DFT results

[AK13] Ba4Hf3O12Zr in P4/mmm: computed Eg^dir = 4.152 eV
[PET-OMat-S (machine-learned potential)] AlBi2Ga3P2 in R3m: C44 = 23.49 GPa, ν_VRH = 0.292, longitudinal acoustic velocity (polycrystalline average) = 3.777 km/s, transverse elastic wave velocity in the polycrystal = 2.046 km/s, Debye temperature ΘD from the average sound velocity = 226.7 K
[r²SCAN+D4+SOC] ordered AlP0.625Sb0.375 in Pm, +2.25% biaxial strain in the (010) plane: computed Eg^dir = 0.815 eV
[HSE06] rocksalt InN in Fm-3m, -0.5% uniaxial strain along [111]: computed Eg = 1.06 eV; vs observed: unstrained InN (phase not stated): band gap 0.7 eV (approximate, revised value)
[optB86b-vdW] Al5As3PSb in Imm2 (remark: doubtful: it includes the strain energy of another functional's geometry): formation enthalpy = -0.43 eV per atom
[HISS] Ga2AlB2N5 in Imm2: computed Eg^dir = 4.962 eV
[LDA] N2VZr in Pmma: density of states N(E) averaged over approximately EF ± 0.2 eV = 0.733 states/eV per atom, maximum site-projected spin moment = 0.001 μB
[r²SCAN] IrMo2Rh in P4/mmm: average volume per atom = 14.6 Å³ per atom